When hexagonal gallium nitride [P6₃mc] (wurtzite phase, sheared on the (0001) plane in the [11̄00] direction under 4 GPa constant confining pressure, remaining stresses relaxed, stress and strain measured from the hydrostatically compressed state) is calculated with HSE06 on r2SCAN geometries (remark: not checked against measurements), the ideal shear strength (estimated at r2SCAN's peak strain) is 21.7 GPa.